Simulation summary

InPdPtSc (F4̄3m, No. 216), -3.6% biaxial strain in the (111) plane, other dimensions held / DFT (PBEsol) (remark: without LO-TO splitting) / maximum zone-center phonon frequency (no LO-TO splitting): 259 cm^-1
InGa3AlSb5 (R3m), -1% biaxial strain in the (0001) plane / PET-OMat-S (machine-learned potential) (remark: without LO-TO splitting) / maximum zone-center phonon frequency (no LO-TO splitting): 312 cm^-1
CsSnSb (P3m1) / PET-OMAD-S (machine-learned potential) (remark: doubtful: it relaxed to a cell whose proportions differ from the given one's by over 8%; without LO-TO splitting) / maximum zone-center phonon frequency (no LO-TO splitting): 150 cm^-1
ZnHgS2 (P3m1), on the lattice of ZnHgSe2 / Stillinger-Weber (force field) (remark: without LO-TO splitting) / maximum zone-center phonon frequency (no LO-TO splitting): 391 cm^-1
AsC₂Lu₄Sb (P6̄m2, No. 187) / PET-OMat-S (machine-learned potential) (remark: without LO-TO splitting) / maximum zone-center phonon frequency (no LO-TO splitting): 493 cm^-1
MgScNi (Cmcm) / DFT (PBEsol) (remark: without LO-TO splitting) / maximum zone-center phonon frequency (no LO-TO splitting): 389 cm^-1
Al₃LaPt₄ (R3̄m, No. 166) / HSE06 hybrid DFT (remark: without LO-TO splitting) / maximum zone-center phonon frequency (no LO-TO splitting): 361 cm^-1
Al₄MgNb (F4̄3m, No. 216) / DFT (PBEsol) (remark: without LO-TO splitting) / maximum zone-center phonon frequency (no LO-TO splitting): 528 cm^-1
NiCu (Pm-3m) / HSE06 hybrid DFT (remark: without LO-TO splitting) / maximum zone-center phonon frequency (no LO-TO splitting): 263 cm^-1
HfSbTi₂ (P4/mmm, No. 123) / MACE-MPA-0 (machine-learned potential) (remark: without LO-TO splitting) / maximum zone-center phonon frequency (no LO-TO splitting): 179 cm^-1
Al₃CuGe₂Zr₃ (P6̄2m, No. 189) / PET-MAD-S 1.6 (machine-learned potential) (remark: without LO-TO splitting) / maximum zone-center phonon frequency (no LO-TO splitting): 322 cm^-1
Hg₈Se₅Te₃ (P3m1, No. 156) / PET-OMAD-S (machine-learned potential) (remark: without LO-TO splitting) / maximum zone-center phonon frequency (no LO-TO splitting): 172 cm^-1
FeInIrZr (F4̄3m, No. 216) / HSE06 hybrid DFT (remark: without LO-TO splitting) / maximum zone-center phonon frequency (no LO-TO splitting): 235 cm^-1
FrLiS (Cmcm, No. 63) / PET-MAD-S 1.6+D3(BJ) (machine-learned potential) (remark: without LO-TO splitting) / maximum zone-center phonon frequency (no LO-TO splitting): 689 cm^-1
CoPd₃ (P4/mmm, No. 123), +2% biaxial strain in the (001) plane / r2SCAN meta-GGA (remark: without LO-TO splitting) / maximum zone-center phonon frequency (no LO-TO splitting): 235 cm^-1
Pt₂Ti (Immm, No. 71) / PET-MAD-S 1.6 (machine-learned potential) (remark: without LO-TO splitting) / maximum zone-center phonon frequency (no LO-TO splitting): 218 cm^-1
BaPdSi₂Sn (I4mm, No. 107), +1.5% shear strain between [001] and [110] / HSE06 hybrid DFT (remark: without LO-TO splitting) / maximum zone-center phonon frequency (no LO-TO splitting): 282 cm^-1
MoPt₂ (Immm, No. 71), +1.6% biaxial strain in the (100) plane / PET-OMat-S (machine-learned potential) (remark: without LO-TO splitting) / maximum zone-center phonon frequency (no LO-TO splitting): 169 cm^-1
Hf₂O₈PbSi (Cmm2, No. 35) / BEEF-vdW (remark: without LO-TO splitting) / maximum zone-center phonon frequency (no LO-TO splitting): 766 cm^-1
F₄INO (I4cm, No. 108), at 3 GPa / rVV10 (remark: without LO-TO splitting) / maximum zone-center phonon frequency (no LO-TO splitting): 2149 cm^-1
silver tantalate (R3̄c, No. 167) / DFT (PBEsol) (remark: without LO-TO splitting) / maximum zone-center phonon frequency (no LO-TO splitting): 901 cm^-1
Fe₉Ge (C2/m, No. 12) / DFT (PBEsol) (remark: without LO-TO splitting) / maximum zone-center phonon frequency (no LO-TO splitting): 315 cm^-1
Al₂In₂PSb₃ (P3m1, No. 156) / DFT (PBEsol) (remark: without LO-TO splitting) / maximum zone-center phonon frequency (no LO-TO splitting): 405 cm^-1
Al₂Ca₂Se₅ (P3̄m1, No. 164), +1.5% biaxial strain in the (0001) plane, other dimensions held / HSE06+D3 (remark: without LO-TO splitting) / maximum zone-center phonon frequency (no LO-TO splitting): 469 cm^-1
Hf4CN3 (Pmmm) / r2SCAN meta-GGA (remark: without LO-TO splitting) / maximum zone-center phonon frequency (no LO-TO splitting): 618 cm^-1
iron diarsenide (I4/mcm, No. 140) / DFT (PBEsol) (remark: without LO-TO splitting) / maximum zone-center phonon frequency (no LO-TO splitting): 248 cm^-1
NiPSr (P6̄m2, No. 187) / AM05 (remark: without LO-TO splitting) / maximum zone-center phonon frequency (no LO-TO splitting): 335 cm^-1
AlPtSr₂ (R3m, No. 160), -1% uniaxial strain along [11-20] / DFT (PBEsol) (remark: without LO-TO splitting) / maximum zone-center phonon frequency (no LO-TO splitting): 307 cm^-1
Au₂HfTi (P4mm, No. 99), -0.75% biaxial strain in the (001) plane / PET-MAD-S 1.6 (machine-learned potential) (remark: without LO-TO splitting) / maximum zone-center phonon frequency (no LO-TO splitting): 243 cm^-1
NbPt (Amm2, No. 38), +1% uniaxial strain along [001], other dimensions held / DFT (PBEsol) (remark: without LO-TO splitting) / maximum zone-center phonon frequency (no LO-TO splitting): 217 cm^-1
Hf3GeSn2 (P3m1) / DFT (PBEsol) (remark: without LO-TO splitting) / maximum zone-center phonon frequency (no LO-TO splitting): 222 cm^-1
AlAs₄B₃ (R3m, No. 160), at 10 GPa / DFT (PBEsol) (remark: without LO-TO splitting) / maximum zone-center phonon frequency (no LO-TO splitting): 724 cm^-1